Calculated properties

When Si3Ge in the P-4m2 structure with 1.04% substitution of Si by P (dopant density 3.8×10²⁰ cm⁻³) (ordered alloy, periodic array of neutral dopants, site beside 4 Si, at the undoped r2SCAN lattice, site symmetry -42m, no spin-orbit coupling) is calculated with TASK on r2SCAN geometries (remark: the same calculation in HSE06 missed its lab check; another form is close in energy, and other methods may prefer it), the calculated bandgap shift of the undoped host with the same number of added electrons and a uniform compensating background is -0.014 eV.
We ran r2SCAN meta-GGA on α-Ga2O3 (R-3c) with 1.56 % of the Ga atoms substituted by Zr, i.e. 6.5×10²⁰ Zr per cm³ (periodic array of neutral dopants, at the undoped r2SCAN lattice, no spin-orbit coupling) (remark: the same calculation in HSE06 missed its lab check) and found that its calculated bandgap shift of the undoped host with the same number of added electrons and a uniform compensating background is -0.009 eV, its optical effective mass m*_opt of the dopant-free host with as many extra electrons and a uniform neutralizing background is 0.373 m₀ and its unscreened plasma frequency of the undoped host with the same number of electrons in a jellium background is 1.55 eV.
We ran HSE06 on r2SCAN geometries on α-phase Ga2O3 (space group R-3c) with 4.17% of the O atoms replaced by Cl (2.6×10²¹ cm⁻³) (periodic array of neutral dopants, at the undoped r2SCAN lattice, no spin-orbit coupling) (remark: this method missed its lab check) and found that its calculated bandgap shift of the undoped host with the same number of added electrons and a uniform compensating background is -0.249 eV, its optical effective mass m*_opt of the dopant-free host with as many extra electrons and a uniform neutralizing background is 0.492 m₀ and its unscreened plasma frequency of the undoped host with the same number of electrons in a jellium background is 2.70 eV.
When γ-polytype InSe (R3m) where Si occupies 2% of the In sites, dopant density 3.4 × 10²⁰ cm⁻³ (bulk layered crystal, periodic array of neutral dopants, site beside 3 Se and 1 In (in its layer's lower half, along z), at the undoped r2SCAN+rVV10 lattice, site symmetry 3m, no spin-orbit coupling) is calculated with r2SCAN on r2SCAN+rVV10 geometries (remark: the same calculation in HSE06 missed its lab check; another form is close in energy, and other methods may prefer it), the calculated bandgap shift of the undoped host with the same number of added electrons and a uniform compensating background is -0.003 eV.
When c-SrTiO3:F (Pm-3m) with F_O on 4.17% of O sites, 2.1×10²¹ cm⁻³ (periodic array of neutral dopants, at the undoped r2SCAN lattice, no spin-orbit coupling) is calculated with TASK on r2SCAN geometries (remark: the same calculation in HSE06 missed its lab check; forms that distort the whole host were lower), the calculated bandgap shift of the undoped host with the same number of added electrons and a uniform compensating background is 0.203 eV, the optical effective mass m*_opt of the dopant-free host with as many extra electrons and a uniform neutralizing background is 0.807 m₀ and the unscreened plasma frequency of the undoped host with the same number of electrons in a jellium background is 1.89 eV.
We ran r2SCAN meta-GGA on GaAlAs2 in the P-4m2 structure with 1.56% substitution of As by Te (3.4×10²⁰ cm⁻³) (ordered alloy, periodic array of neutral dopants, at the undoped r2SCAN lattice, no spin-orbit coupling) (remark: the same calculation in HSE06 missed its lab check) and found that its calculated bandgap shift of the undoped host with the same number of added electrons and a uniform compensating background is -0.002 eV.
We ran TASK on r2SCAN geometries on nitrogen-doped CdTe (F-43m) with a dopant concentration of 4.5×10²⁰ atoms/cm³ (3.12% of the tellurium replaced) (periodic array of neutral dopants, at the undoped r2SCAN+rVV10 lattice, no spin-orbit coupling) (remark: the same calculation in HSE06 missed its lab check) and found that its calculated energy gap change of the dopant-free host with an equal number of holes in a homogeneous neutralizing background is 0.017 eV, its optical gap widening in a charged cell of the undoped host with as many holes and a uniform negative background is 0.257 eV, its optical mass of the pristine host at the same hole density with compensating jellium is 0.622 m₀ and its bare plasma energy of the undoped host with the same number of holes in jellium is 1.00 eV.
When heavily beryllium-doped GaAlAs2 (P-4m2) with 12.5% gallium-site substitution (1.4×10²¹ cm⁻³) (ordered alloy, periodic array of neutral dopants, at the undoped r2SCAN lattice, no spin-orbit coupling) is calculated with TASK on r2SCAN geometries (remark: the same calculation in HSE06 missed its lab check), the calculated energy gap change of the dopant-free host with an equal number of holes in a homogeneous neutralizing background is 0.029 eV, the optical mass of the pristine host at the same hole density with compensating jellium is 0.507 m₀ and the bare plasma energy of the undoped host with the same number of holes in jellium is 1.93 eV.
When tin-doped InSb (F-43m) with a dopant concentration of 9.0×10²⁰ atoms/cm³ (6.25% of the indium replaced) (periodic array of neutral dopants, at the undoped r2SCAN+rVV10 lattice, no spin-orbit coupling) is calculated with HSE06 on r2SCAN geometries (remark: this method missed its lab check), the calculated bandgap shift of the undoped host with the same number of added electrons and a uniform compensating background is -0.036 eV.
We ran LAK on r2SCAN geometries on cubic BN (F-43m) with Mg on 6.25% of the B sites (5.3×10²¹ cm⁻³) (periodic array of neutral dopants, at the undoped r2SCAN lattice, no spin-orbit coupling) (remark: the same calculation in HSE06 missed its lab check) and found that its calculated energy gap change of the dopant-free host with an equal number of holes in a homogeneous neutralizing background is 0.107 eV, its optical mass of the pristine host at the same hole density with compensating jellium is 0.758 m₀ and its bare plasma energy of the undoped host with the same number of holes in jellium is 3.11 eV.
We ran HSE06 on r2SCAN geometries on c-BN:S (F-43m) with S_N on 1.56% of N sites, 1.3×10²¹ cm⁻³ (periodic array of neutral dopants, at the undoped r2SCAN lattice, no spin-orbit coupling) (remark: this method missed its lab check) and found that its calculated bandgap shift of the undoped host with the same number of added electrons and a uniform compensating background is -0.063 eV, its optical effective mass m*_opt of the dopant-free host with as many extra electrons and a uniform neutralizing background is 0.400 m₀ and its unscreened plasma frequency of the undoped host with the same number of electrons in a jellium background is 2.14 eV.
We ran TASK on r2SCAN+rVV10 geometries on MoS2 (2H polytype, P63/mmc) containing 7.7×10²⁰ N atoms per cm³ on 2.08% of its S lattice sites (bulk layered crystal, periodic array of neutral dopants, at the undoped r2SCAN+rVV10 lattice, no spin-orbit coupling) (remark: the same calculation in HSE06 missed its lab check; the band edge that is followed isn't the host's outermost in this method) and found that its calculated energy gap change of the dopant-free host with an equal number of holes in a homogeneous neutralizing background is 0.007 eV.
When heavily silicon-doped InAlP2 (P-4m2) with 12.5% indium-site substitution (1.4×10²¹ cm⁻³) (ordered alloy, periodic array of neutral dopants, at the undoped r2SCAN lattice, no spin-orbit coupling) is calculated with TASK on r2SCAN geometries (remark: the same calculation in HSE06 missed its lab check; the band edge that is followed isn't the host's outermost in this method), the calculated bandgap shift of the undoped host with the same number of added electrons and a uniform compensating background is -0.070 eV.
We ran LAK on r2SCAN geometries on In2O3 (Ia-3) doped with tellurium to 9.5×10²⁰ cm⁻³ (3.12% of the indium sites) (periodic array of neutral dopants, site beside 6 O, at the undoped r2SCAN lattice, site symmetry 3, no spin-orbit coupling) (remark: the same calculation in HSE06 missed its lab check; another form is close in energy, and other methods may prefer it) and found that its calculated bandgap shift of the undoped host with the same number of added electrons and a uniform compensating background is -0.006 eV, its increase in the optical gap ΔE_g,opt (undoped host, equal electron density in jellium) is 1.180 eV, its optical effective mass m*_opt of the dopant-free host with as many extra electrons and a uniform neutralizing background is 0.392 m₀ and its unscreened plasma frequency of the undoped host with the same number of electrons in a jellium background is 1.83 eV.
When zinc-doped GaP (F-43m) with a dopant concentration of 7.7×10²⁰ atoms/cm³ (3.12% of the gallium replaced) (periodic array of neutral dopants, at the undoped r2SCAN lattice, no spin-orbit coupling) is calculated with r2SCAN meta-GGA (remark: the same calculation in HSE06 missed its lab check), the calculated energy gap change of the dopant-free host with an equal number of holes in a homogeneous neutralizing background is 0.024 eV, the optical mass of the pristine host at the same hole density with compensating jellium is 0.458 m₀ and the bare plasma energy of the undoped host with the same number of holes in jellium is 1.52 eV.
We ran TASK on r2SCAN geometries on MgZnO2 (Pmc21) with Zr on 3.12% of the Mg sites (6.6×10²⁰ cm⁻³) (ordered alloy, periodic array of neutral dopants, at the undoped r2SCAN lattice, no spin-orbit coupling) (remark: the same calculation in HSE06 missed its lab check) and found that its calculated bandgap shift of the undoped host with the same number of added electrons and a uniform compensating background is -0.094 eV, its increase in the optical gap ΔE_g,opt (undoped host, equal electron density in jellium) is 0.950 eV, its optical effective mass m*_opt of the dopant-free host with as many extra electrons and a uniform neutralizing background is 0.511 m₀ and its unscreened plasma frequency of the undoped host with the same number of electrons in a jellium background is 1.89 eV.
When BAs (F-43m) with Zn on 1.56% of the B sites (5.7×10²⁰ cm⁻³) (periodic array of neutral dopants, at the undoped r2SCAN lattice, no spin-orbit coupling) is calculated with r2SCAN meta-GGA (remark: the same calculation in HSE06 missed its lab check), the calculated energy gap change of the dopant-free host with an equal number of holes in a homogeneous neutralizing background is 0.009 eV, the optical mass of the pristine host at the same hole density with compensating jellium is 0.327 m₀ and the bare plasma energy of the undoped host with the same number of holes in jellium is 1.55 eV.
We ran r2SCAN meta-GGA on MgZnO2(Pmc21):In_Mg 12.5%, 2.6×10²¹ cm⁻³ (ordered alloy, periodic array of neutral dopants, at the undoped r2SCAN lattice, no spin-orbit coupling) (remark: the same calculation in HSE06 missed its lab check) and found that its calculated bandgap shift of the undoped host with the same number of added electrons and a uniform compensating background is -0.062 eV, its increase in the optical gap ΔE_g,opt (undoped host, equal electron density in jellium) is 1.539 eV, its optical effective mass m*_opt of the dopant-free host with as many extra electrons and a uniform neutralizing background is 0.599 m₀ and its unscreened plasma frequency of the undoped host with the same number of electrons in a jellium background is 2.47 eV.
When MgZnO2(Pmc21):Al_Mg 6.25%, 1.3×10²¹ cm⁻³ (ordered alloy, periodic array of neutral dopants, at the undoped r2SCAN lattice, no spin-orbit coupling) is calculated with HSE06 on r2SCAN geometries (remark: this method missed its lab check), the calculated bandgap shift of the undoped host with the same number of added electrons and a uniform compensating background is -0.164 eV, the increase in the optical gap ΔE_g,opt (undoped host, equal electron density in jellium) is 0.994 eV, the optical effective mass m*_opt of the dopant-free host with as many extra electrons and a uniform neutralizing background is 0.473 m₀ and the unscreened plasma frequency of the undoped host with the same number of electrons in a jellium background is 1.96 eV.
When CdSe:I (wurtzite, P6₃mc) with I replacing 1.39% of the Se atoms (2.4×10²⁰ cm⁻³) (periodic array of neutral dopants, at the undoped r2SCAN+rVV10 lattice, no spin-orbit coupling) is calculated with r2SCAN meta-GGA (remark: the same calculation in HSE06 missed its lab check), the calculated bandgap shift of the undoped host with the same number of added electrons and a uniform compensating background is -0.007 eV, the increase in the optical gap ΔE_g,opt (undoped host, equal electron density in jellium) is 0.900 eV, the optical effective mass m*_opt of the dopant-free host with as many extra electrons and a uniform neutralizing background is 0.260 m₀ and the unscreened plasma frequency of the undoped host with the same number of electrons in a jellium background is 1.14 eV.